Simulation summary

We ran PET-OMAD-S (machine-learned potential) on Sr2CdInBi4 (I-4m2) and found that its average volume per atom is 29.8 A^3/atom.